DFT results

r²SCAN on HSE06 geometries gives the iron interstitial (Fe_i) in wurtzite GaN (charge +2, spin 2, about Cs symmetry, nucleus: Ga with 4 N at 1.84 to 2.20 Å and 1 Fe at 2.31 Å, 2.31 Å from the atom with the most spin) (remark: the isotropic part lacks core polarization; in a test radical the isotropic part was over 25% off the all-electron value) a gallium-69 contact hyperfine constant of -31.1 MHz and a ⁶⁹Ga anisotropic hyperfine parameter b (A∥ = a + 2b) of 0.41 MHz.